r²SCAN+D3(BJ) predicts that CaIn$_{2}$Bi$_{2}$ (0001) (#194) (9.2 Å thick) has a vacuum work function of 4.06 eV. DFT-r2SCAN predicts that CsCu$_{2}$Cl$_{2}$I (100) (#11) (14.1 Å thick) has a CBM depth below vacuum of 2.06 eV. DFT-HSE06 gives a neutral C interstitial in Mg6GaSn (P4/mmm) (32-atom cell, from the pure elements) (remark: doubtful: it includes the strain energy of another functional's geometry) a ΔE$_{f}$ of 0.70 eV. MACE-MPA-0 (machine-learned potential) gives AgInSeTe (R3m) an elastic stiffness constant C$_{44}$ of 9.81 GPa, a Hill-averaged Poisson ratio of 0.394, a longitudinal sound velocity v$_{l}$ (polycrystalline) of 3.093 km s⁻¹, a polycrystalline shear wave velocity of 1.292 km s⁻¹ and a Θ$_{D}$ (elastic) of 136.8 K. DFT-r2SCAN predicts that Ti$_{6}$MoCo$_{5}$ (#71) has a magnetic moment per atom of 0.25 Bohr magnetons per atom. DFT-HSE06 predicts that Pt$_\text{Fe}$ in Ta$_{4}$FeP (#124) (1 of 4 replaced) has a density of states within about 0.4 eV of the Fermi energy of 0.487 states/eV per atom. r²SCAN+rVV10 predicts that Vac$_\text{Ge}^{0}$ (site 1 of 4) in SnGe$_{4}$S$_{4}$Se (#8) (pure-element reservoirs, 30-atom supercell) has a ΔE$_{f}$ of -0.09 eV. DFT (LDA) predicts that Ti$_{2}$CoNiSi$_{2}$ (#26) has a density of states within about 0.4 eV of the Fermi energy of 0.736 states/eV per atom. DFT-HSE06 predicts that MgLaCu (10-10) (#189) (19.8 Å thick) (remark: doubtful: it includes the strain energy of another functional's geometry) has a surface energy of 1.06 J/m^2. DFT (LDA) gives Sb$_{4}$Se$_{3}$Te$_{3}$ (010) (#71) (12.1 Å thick) a vacuum work function of 4.49 eV. r²SCAN+SOC gives Cd$_\text{Mg}$ in MgRh$_{2}$Al (#123) (1 of 8 replaced) an energy of substitution of 0.83 eV. DFT (LDA) predicts that MoCrC$_{2}$ (#194) (remark: doubtful: it includes the strain energy of another functional's geometry) has an E$_{form}$ of -0.06 eV atom⁻¹. PET-OMAD-S (machine-learned potential) predicts that HfTa$_{4}$CN$_{3}$ (#8) has a polycrystalline shear wave velocity of 2.978 km s⁻¹ and a Θ$_{D}$ (elastic) of 436.4 K. DFT-r2SCAN predicts that BaPtGaPbGe (#39) has an E$_{form}$ of -0.65 eV atom⁻¹. BEEF-vdW predicts that IrNiSn$_{4}$ (101) (#123) (10.9 Å thick) has a vacuum work function of 4.44 eV. DFT-PBEsol gives Vac$_\text{Mg}^{0}$ in MgTiCu$_{4}$ (#216) (supercell size: 24 atoms) a density of states within about 0.4 eV of the Fermi energy of 0.721 states/eV per atom.